Calculated properties

A Si atom (bonded to 4 O at 1.58 to 1.64 Å; 5.3 Å into the amorphous SiO2 from the interface) in a stack of non-crystalline HfO$_{2}$ layer over a non-crystalline SiO$_{2}$ underlayer was studied in PBEsol ΔSCF on HSE06 geometries (remark: atoms' shifts narrowly missed their lab check; one small model of the interface; the frozen core made Si's shifts 12% too large in test molecules), where its core-level Si 2p binding-energy shift (relative to the mean line inside the amorphous SiO2) equals 0.00 eV, its initial-state part of the Si 2p shift (relative to the mean line inside the amorphous SiO2) equals 0.00 eV and its final-state (screening) part of the Si 2p shift (relative to the mean line inside the amorphous SiO2) equals 0.00 eV.
Within r2SCAN ΔSCF on HSE06 geometries, a Si atom (bonded to 4 O at 1.61 to 1.64 Å; 2.8 Å from the defect's centre; 5.1 Å into the amorphous SiO2 from the interface) at an O vacancy (charge +2; 4.0 Å into the amorphous SiO2 from the interface) in a stack of 4H-SiC(11$\bar{2}$0)/SiO$_{2}$ interface structure (remark: atoms' shifts narrowly missed their lab check; one small model of the interface; the frozen core made Si's shifts 12% too large in test molecules) is found to have a core-level Si 2p binding-energy shift (relative to the same atom without the defect) of 1.26 eV.
Within r2SCAN ΔSCF on HSE06 geometries, a Si atom (bonded to 2 O at 1.64 to 1.65 Å and 2 Si at 2.32 to 2.34 Å; 0.7 Å from the defect's centre; 0.9 Å into the Si from the interface) at a regular Si-Si bond with added H (charge 0; spin moment 1 μB; 0.5 Å into the Si from the interface) in a stack of SiO$_{2}$/Si(001) (model 3) (remark: atoms' shifts narrowly missed their lab check; one small model of the interface; the mean of any spin-split line; the passivant doesn't stay bonded at the defect; the named bond stays whole, and another breaks; the frozen core made Si's shifts 12% too large in test molecules) is found to have a core-level Si 2p binding-energy shift (relative to the same atom without the defect) of 0.09 eV.
The hydrogen-vacancy pair (H$_{\mathrm{i}}$–Vac$_{\mathrm{Si}}$) in zinc-blende Si$_{0.5}$Ge$_{0.5}$ (an ordered alloy, charge +1, atom: Si with 4 Ge at 2.40 to 2.44 Å, 3.8 Å from the defect) was studied in PBEsol ΔSCF on r2SCAN geometries (remark: such values missed their lab check; one k-point can split like atoms by about 0.3 eV; the frozen core may make Si's shifts 10 to 20% too large; less sure, as charge may have moved towards the hole), where its core-level Si 2p binding-energy shift (relative to the perfect crystal) equals 0.16 eV.
A Si atom (bonded to 3 Si at 2.35 to 2.39 Å; 0.0 Å from the defect's centre; 0.3 Å into the Si from the interface) at a Si dangling bond (backed by three Si) (charge -1; 0.3 Å into the Si from the interface) in a stack of HfSiO$_{4}$ on (001)-oriented Si was studied in PBEsol ΔSCF on HSE06 geometries (remark: atoms' shifts narrowly missed their lab check; one small model of the interface; the frozen core made Si's shifts 12% too large in test molecules), where its core-level Si 2p binding-energy shift (relative to the same atom without the defect) equals -1.14 eV, its initial-state part of the Si 2p shift (relative to the same atom without the defect) equals -0.84 eV and its final-state (screening) part of the Si 2p shift (relative to the same atom without the defect) equals -0.30 eV.
The hydrogen-vacancy pair (H$_{\mathrm{i}}$–Vac$_{\mathrm{N}}$) in β-trisilicon tetranitride (space group P6$_{3}$/m, No. 176) (charge -2, on the N site with 3 Si at 1.73 to 1.74 Å, atom: Si with 1 H at 1.54 Å, 3 N at 1.95 to 2.08 Å and 2 Si at 2.41 Å, 1.1 Å from the defect) was studied in PBEsol ΔSCF on r2SCAN geometries (remark: such values missed their lab check; the frozen core may make Si's shifts 10 to 20% too large), where its core-level Si 2p binding-energy shift (relative to the perfect crystal) equals -2.45 eV.
A Si atom (bonded to 3 O at 1.58 to 1.74 Å and 1 N at 1.69 Å; 1.8 Å from the defect's centre; 1.6 Å into the amorphous Si4O5N2 from the interface) at an N vacancy (charge +1; 3.0 Å into the amorphous Si4O5N2 from the interface) in a stack of Si4O5N2 on Si(001) was studied in PBEsol ΔSCF on HSE06 geometries (remark: atoms' shifts narrowly missed their lab check; one small model of the interface; atoms move off their sites; the frozen core made Si's shifts 12% too large in test molecules; includes this model's interface dipole), where its core-level Si 2p binding-energy shift (relative to the mean line inside the Si without the defect) equals 3.92 eV, its initial-state part of the Si 2p shift (relative to the mean line inside the Si without the defect) equals 2.27 eV and its final-state (screening) part of the Si 2p shift (relative to the mean line inside the Si without the defect) equals 1.65 eV.
In on Si's site next to Sb on Si's site in diamond cubic Si (space group Fd-3m) (charge 0, atom: Si with 3 Si at 2.33 Å and 1 In at 2.50 Å, 2.5 Å from the defect) was studied in HSE06 ΔSCF on r2SCAN geometries (remark: such values missed their lab check; one k-point can split like atoms by about 0.3 eV; the frozen core may make Si's shifts 10 to 20% too large), where its core-level Si 2p binding-energy shift (relative to the perfect crystal) equals -0.52 eV.